With r²SCAN, we obtain for an excess fluorine atom in a-Ti47N33O20 (in one cell, at the highest saddle of the easiest endless path, with nearby atoms Ti 1.93, Ti 1.98, Ti 2.41 Å away) (remark: a learned potential made the glass; no mode is imaginary here, as the unstable one also moves the host) a lowest of the three normal-mode frequencies of fluorine in a rigid host of 181 1/cm, a second-highest of the three vibrational frequencies of F in the frozen host of 259 1/cm and a highest of the three F vibrational frequencies with host atoms fixed of 612 1/cm.
With r²SCAN, we obtain for an excess fluorine atom in a-WN (in one cell, at the most stable site, with nearby atoms W 2.22, W 2.25, W 2.26, N 2.48 Å away) (remark: a most stable site has a host atom moved to another place, and a lower one may have been missed; a learned potential made the glass) a lowest of the three normal-mode frequencies of fluorine in a rigid host of 265 1/cm, a second-highest of the three vibrational frequencies of F in the frozen host of 314 1/cm and a highest of the three F vibrational frequencies with host atoms fixed of 320 1/cm.
With r²SCAN, we obtain for an excess fluorine atom in a-Hf41Si11N48 (in one cell, at the highest saddle of the easiest endless path, with nearby atoms Hf 2.12, Hf 2.12, Hf 2.20, N 2.40 Å away) (remark: a learned potential made the glass; no mode is imaginary here, as the unstable one also moves the host) a lowest of the three normal-mode frequencies of fluorine in a rigid host of 242 1/cm, a second-highest of the three vibrational frequencies of F in the frozen host of 472 1/cm and a highest of the three F vibrational frequencies with host atoms fixed of 495 1/cm.
With rev-vdW-DF2, we obtain for subsurface interstitial F under the Si/Ti-terminated C54-TiSi2(131) surface (axes a < b < c, the most weakly bound atom of an adsorbed layer of 9.5 F atoms/nm² (7 per cell), with the others left on the surface, most stable site up to 2.15 Å deep) (remark: metastable, as a structure with a displaced host atom lies over 1 eV lower) a lowest of the three F normal-mode frequencies in a rigid host of 253 1/cm, a F vibrational frequency (second highest of three modes, frozen lattice) of 324 1/cm and a highest of the three vibrational frequencies of F (host atoms fixed) of 426 1/cm.
Calculations on atomic F on the ferromagnetic Co(0001) surface (2.1 F atoms/nm², most stable site) with rev-vdW-DF2 yield a lowest of the three F normal-mode frequencies in a rigid host of 127 1/cm, a F vibrational frequency (second highest of three modes, frozen lattice) of 136 1/cm and a highest of the three vibrational frequencies of F (host atoms fixed) of 351 1/cm.
With rev-vdW-DF2, we obtain for atomic fluorine incorporated interstitially just below the Si-terminated (011) facet of IrSi (axes b < a < c, the most weakly bound atom of an adsorbed layer of 5.1 F atoms/nm² (4 per cell), with the others left on the surface, most stable site 2.15 to 4.3 Å deep) (remark: a whole plane shifted sideways, so it may depend on the slab's size) a lowest of the three F normal-mode frequencies in a rigid host of 235 1/cm, a F vibrational frequency (second highest of three modes, frozen lattice) of 356 1/cm and a highest of the three vibrational frequencies of F (host atoms fixed) of 473 1/cm.
With rev-vdW-DF2, we obtain for interstitial F in the subsurface region of the Al-terminated γ-TiAl (110) surface (indices of the four-atom cell, the most weakly bound atom of an adsorbed layer of 4.4 F atoms/nm² (3 per cell), with the others left on the surface, most stable site 2.15 to 5 Å deep) a lowest of the three F normal-mode frequencies in a rigid host of 318 1/cm, a F vibrational frequency (second highest of three modes, frozen lattice) of 355 1/cm and a highest of the three vibrational frequencies of F (host atoms fixed) of 384 1/cm.
Calculations on subsurface interstitial F under the Ni-terminated δ-Ni2Si(100) surface (axes b < a < c, the most weakly bound atom of an adsorbed layer of 5.7 F atoms/nm² (3 per cell), with the others left on the surface, most stable site up to 2.15 Å deep) with rev-vdW-DF2 yield a lowest of the three F normal-mode frequencies in a rigid host of 194 1/cm, a F vibrational frequency (second highest of three modes, frozen lattice) of 232 1/cm and a highest of the three vibrational frequencies of F (host atoms fixed) of 248 1/cm.